Simulation summary

| Compound | Space group | Case | Functional | Result |
|---|---|---|---|---|
| HfZrBr4Cl4 | #3 | +3% uniaxial strain along [100], other dimensions held | PBE+D3(BJ) | mean nearest-neighbour distance 2.472 angstrom; shortest Cl–X distance (X in the first shell) 2.316 angstrom; maximum first-shell Cl–neighbour separation r_max 2.642 angstrom |
| Zr3GeSSe7 | - | 2D form | PBEsol | mean nearest-neighbour distance 2.555 angstrom; z_max − z_min of the atomic positions 3.501 angstrom; lattice constant a 3.655 angstrom; lattice constant b 12.92 angstrom; average Zr-site bond length (6 nearest neighbors) 2.660 angstrom |
| WMoSi4 | C2/m | -4.5% biaxial strain in the (001) plane, other dimensions held | PBEsol | mean nearest-neighbour distance 2.505 angstrom; shortest Mo–X distance (X in the first shell) 2.509 angstrom; maximum first-shell Mo–neighbour separation r_max 2.552 angstrom |
| Ru3Pt | #44 | +2.25% biaxial strain in the (001) plane, other dimensions held | r2SCAN | mean nearest-neighbour distance 2.702 angstrom; shortest Ru–X distance (X in the first shell) 2.701 angstrom; maximum first-shell Ru–neighbour separation r_max 2.790 angstrom |
| Al3SbAs2 | #156 | -4.5% biaxial strain in the (0001) plane, other dimensions held | PBE | mean nearest-neighbour distance 2.456 angstrom; shortest As–X distance (X in the first shell) 2.434 angstrom; maximum first-shell As–neighbour separation r_max 2.443 angstrom |
| FeNi2 | I4/mmm | +2.4% biaxial strain in the (001) plane, other dimensions held | PBEsol | mean nearest-neighbour distance 2.492 angstrom; shortest Fe–X distance (X in the first shell) 2.492 angstrom; maximum first-shell Fe–neighbour separation r_max 2.531 angstrom |
| TiRuSi | #62 | +1.5% shear strain between [001] and [010] | PBE | mean nearest-neighbour distance 2.491 angstrom; shortest Ti–X distance (X in the first shell) 2.699 angstrom; maximum first-shell Ti–neighbour separation r_max 3.499 angstrom |
| RuNiSi2 | Pmn21 | on the lattice of RuNiGe2 | PBE | mean nearest-neighbour distance 2.424 angstrom; average Si-site bond length (8 nearest neighbors) 2.562 angstrom |